DFT results

monoclinic Ni2CoRuSi8 (P2/m, no. 10) (under biaxial strain of -1.5% in the (001) plane) was studied in DFT-PBE, where its DOS within ~0.4 eV of EF equals 0.280 states/eV per atom, its E(ε) − E(0) equals 4.918 meV atom⁻¹ and its ⟨σ∥⟩ (tension positive) equals -3.744 GPa.

Within DFT (LDA), cubic AuCo3 (Pm-3m, no. 221) is found to have a formation energy per atom of 0.20 eV/atom.

Within DFT-PBE, rhombohedral AlIn3O6 (R32, no. 155) (ordered, space group R3, 38% unlike pairs) is found to have an average volume per atom of 12.0 Å^3/atom.

Within SevenNet-0 (machine-learned potential), rhombohedral Ga2Zn2CdO6 (R3m, no. 160) is found to have a lowest q = 0 optical phonon frequency ν_opt (minus sign if imaginary) of 42.34 cm⁻¹.